DFT-PBEsol predicts that AgAuPdY (space group I-4m2) has a calculated band-gap energy of 0.00 eV.

r²SCAN+rVV10 gives Cr substituting for Sn in alpha-Sn (space group Fd-3m) (1 in 32) a density of states within about 0.4 eV of the Fermi energy of 0.182 states/eV per atom and a maximum spin magnetic moment on a single atom of 3.690 μ_B.

DFT-r2SCAN gives rhenium on the gallium site in Heusler Co2GaMn (space group Fm-3m) (x_Re = 25%) a density of states within about 0.4 eV of the Fermi energy of 0.548 states/eV per atom, a net magnetic moment of the simulation cell (spin only) of 20 μ_B and a maximum spin magnetic moment on a single atom of 3.328 μ_B.

DFT-HSE06 gives aluminum on the cadmium site in CdCs3H5 (space group I4/mcm) (substitution level 1/4) a calculated max. energy gap near EF of 3.347 eV and a calculated energy of the lowest unoccupied state relative to the highest occupied state of 0.000 eV.

DFT-r2SCAN gives a neutral oxygen monovacancy (site 1 of 2) in Cr2K2O8Pb (space group R-3m) (supercell of 26 atoms) a net magnetic moment of the simulation cell (spin only) of 2 μ_B.

DFT-r2SCAN predicts that BCaCo2P (space group I4mm) has a density of states within about 0.2 eV of the Fermi energy of 0.324 states/eV per atom.

MACE-MPA-0 (machine-learned potential) predicts that Mg3Zn5S3O2SeTe2 (space group Pmm2) has a GH of 17.95 GPa, a Hill-averaged Young's modulus of 48.65 GPa, a largest normal-mode wavenumber at the simulation cell's Brillouin-zone center of 397.9 cm⁻¹, a Poisson's ratio (Voigt–Reuss–Hill average) of 0.355, a polycrystalline longitudinal elastic wave velocity vl of 4.326 km/s and an isotropic aggregate VS of 2.050 km/s.

WC predicts that AlCu2Ni (space group I-4m2) has a density of states within about 0.2 eV of the Fermi energy of 0.434 states/eV per atom and an average Fermi velocity of 6.586 10⁵ m/s.

PBEsol+DMFT predicts that TeTi (space group P-6m2) has a largest screened d-shell local moment in the paramagnetic phase of 0.126 μ_B, a largest instantaneous d-shell magnetic moment of 1.705 μ_B and an effective mass enhancement of 1.267.

DFT-HSE06 predicts that Ba3Cr2O8 (space group R-3m) has a maximum spin magnetic moment on a single atom of 1.018 μ_B.

vdW-DF2 gives Ir3NiPt2 (space group P-1) a density of states within about 0.4 eV of the Fermi energy of 1.356 states/eV per atom.

MACE-MPA-0 (machine-learned potential) predicts that Ba2CaO6Ru (space group Fm-3m) (remark: not the ground state) has a volume per atom of 15.0 A^3/atom.